DFT results

## GaInNAs, (11-20) slab, ~7 Å thick, indexed on the ordered crystal's axes
r²SCAN results
E<sub>vac</sub> − E<sub>CBM</sub>: 4.53 eV

## MoWSe<sub>2</sub>S<sub>2</sub> in P3m1, Bi at the Se position (BiSe) (next to 3 W), substitution level 1/8
PBEsol results
remark: doubtful: the moment doesn't fit the electron count, so bands are partly filled on this k-mesh
net spin magnetization integrated over the cell: 0.588 μB
largest single-site spin moment (m<sub>max</sub>): 0.059 μB

## rutile MgF2 in P42/mnm, neutral F vacancy, 24-atom cell, F-rich
PBE results
formation energy: 6.79 eV

## tetragonal tungsten disilicide in I4/mmm, (001) surface plane, 15.7 Å thick layer
r²SCAN results
remark: doubtful: it includes the strain energy of another functional's geometry
γ<sub>surf</sub>: 2.65 J/m2

## In<sub>2</sub>GaP<sub>3</sub> (indium gallium phosphide) in Imm2
PBEsol results
theoretical energy band gap: 0.81 eV

## Mg<sub>5</sub>Zn<sub>2</sub>O<sub>7</sub> (magnesium zinc oxide) in C2/m
MACE-MPA-0 (machine-learned potential) results
K<sub>0</sub>: 154 GPa

## L12 GaFe<sub>3</sub>, (111) surface plane, 8.4 Å thick layer
PET-OMat-S (machine-learned potential) results
γ<sub>surf</sub>: 1.81 J/m2

## SnHgSe<sub>2</sub> (tin mercury selenide) in Cm, two-dimensional crystal, 4 monolayers
PBE+D3(BJ) results
energy of cleavage: 0.51 J/m2